DFT results

Formula, Symmetry, Case, Functional, Heat of solution of Hg on Zr's site [eV], Heat of solution of Hg on Zr's site at saturation [eV], Change of volume by one atom of Hg on Zr's site [Å³]
monoclinic Hf5ZrN6, C2/m, dilute-limit Hg incorporation, r2SCAN, 4.49, 4.49, 4.8